First-principles data

Crystal, Space group, Theory, Result
Cs2ZrI2Br4, I4/mmm, r2SCAN+rVV10, me* (∥ ab) 2.2 mₑ; electron mass parallel to the c-axis 1.0 mₑ
Sr2CrO5, C2/m, DFT-r2SCAN, electron effective mass along a direction 3° from [001] 8.3 mₑ; b-axis electron effective mass 10 mₑ; electron effective mass at 3° from the normal to the bc plane 21 mₑ
NaLiGa2Se4, I-4, r2SCAN+rVV10, me* (∥ ab) 0.27 mₑ; electron mass parallel to the c-axis 0.29 mₑ
Na2Mg3F8, C2/m, DFT-r2SCAN, me* (8° from [100]) 0.59 mₑ; conduction-band effective mass normal to that direction 0.58 mₑ
CuInZrSe3, Cmcm, DFT-r2SCAN, electron m* (∥ a) 0.27 mₑ; electron mass parallel to the c-axis 1.3 mₑ; b-axis electron effective mass 3.9 mₑ
Li2AgPbF8, Cmmm, DFT-r2SCAN, electron m* (∥ a) 27 mₑ
C18H18Cl2N2, P21/c, r2SCAN+rVV10, b-axis electron effective mass 2.1 mₑ; electron mass 21° off the [101] direction 7.1 mₑ; electron mass 21° off the [10−1] direction 37 mₑ
FrSr2Nb3O10, P4/mmm, DFT-r2SCAN, me* (∥ ab) 0.30 mₑ
InIrSe3, C2/m, r2SCAN+rVV10, electron effective mass at 8° from the normal to the bc plane 0.53 mₑ; b-axis electron effective mass 0.70 mₑ; electron effective mass along a direction 8° from [001] 1.6 mₑ
RbCa2ReN4, Pmn21, DFT-r2SCAN, b-axis electron effective mass 1.9 mₑ; electron mass parallel to the c-axis 2.5 mₑ; electron m* (∥ a) 3.7 mₑ
Rb2MnBr4, I4/mmm, r2SCAN+U+rVV10, me* (∥ ab) 0.39 mₑ; electron mass parallel to the c-axis 1.1 mₑ
Cs4SBrF, P21/m, r2SCAN+rVV10, b-axis electron effective mass 0.43 mₑ; me* (9° from [100]) 0.46 mₑ; conduction-band effective mass at 9° from the normal to the (001) plane 0.56 mₑ